Calculated properties

Ca2CuGa2As3 (P-6m2) was studied in DD-r2SCANH with spin-orbit coupling, where its calculated E_g equals 0.6 eV. Within r2SCAN, the (123) face of HgMgAgTlS4 (I-4) (remark: may be polar) is found to have a surface energy per unit area of 0.5 J m-2. Ca2GeSiN4 (I-4) was studied in HSE06, where its calculated lowest direct bandgap equals 5.05 eV, its volumetric mass density equals 3.92 g/cm3 and its energy relative to competing phases equals 17 meV atom⁻¹. Experimentally, SrBr2 (P4/n) has a density of 4.22 g/cm³ (288 to 298 K) and a cohesive energy of 3.83 eV per atom (heats of formation). Within r2SCAN+rVV10, SrBr2 (P-3m1) is found to have a volumetric mass density of 3.74 g/cm3, an energy relative to competing phases of 64 meV atom⁻¹ and an E_coh of 4.00 eV/atom. Within r2SCAN+rVV10, the (10-11) face of SnCaAs2 (R-3m) is found to have a surface energy per unit area of 0.5 J m-2. GdBaO2F (Imma) was studied in r2SCAN+U ΔSCF, scaled to measurement, where its first 4f-to-5d absorption energy E_abs of Ce(III) equals 2.90 eV. Within r2SCAN+U, CoLuTlTeO7 (Imma) is found to have an atomic volume of 12 Å3/atom. Na6SeS5 (P31m) was studied in r2SCAN+rVV10, where its atomic volume equals 22 Å3/atom.